1. low-density amorphous InGaZnO₄ (5.53 g/cm³), Ga atom (bonded to 4 O; 3.95 Å from the defect) at an O vacancy (charge +2; the missing O was bonded to 1 Ga and 3 Zn; nearest metals Ga at 2.3 Å, Zn at 2.6 Å, Zn at 3.1 Å, Zn at 3.5 Å and Ga at 3.6 Å): r2SCAN meta-GGA (remark: not checked against measurements; a learned potential made the glass; without the cell's charged background, about 0.2 eV higher per unit of positive charge; with the core hole its sign may differ) initial-state Ga 1s core-level shift (CLS) from the mean Ga binding energy in the defect-free film 0.25 eV, ΔEB(Ga 1s, initial state) with respect to the same site in the defect-free cell 0.22 eV
2. OH-terminated α-cristobalite SiO₂(101) bearing 4.9 single Si–OH groups per square nanometer, N atom (in C11H24N3Zr; bonded to H, 2 C and Zr; donating an H bond to O) of reacted ZrCp(NMe2)3 (turned into C11H24N3Zr (with H from the slab, on O)), coverage 0.61 per nm²: PBEsol ΔSCF on r²SCAN+rVV10 geometries (remark: its lab check passed, but had no case like this; other products may be lower) BE(N 1s) relative to E_vac of the surface prior to adsorption (single-line experimental calibration) 405.39 eV
3. Ru(0001) (clean surface), Cl atom (bonded to 3 Ru of the surface) of reacted AlMe2Cl (split into CH3Al (on Ru), CH3 (on Ru) and Cl (on Ru)), coverage 0.99 per nm²: RPBE ΔSCF on r²SCAN+rVV10 geometries (remark: not checked against measurements; other products may be lower) core-level Cl 2p3/2 binding-energy shift (relative to Cl bonded to Al in gaseous AlMe2Cl, after adding the adsorbate-free surface's work function) -1.46 eV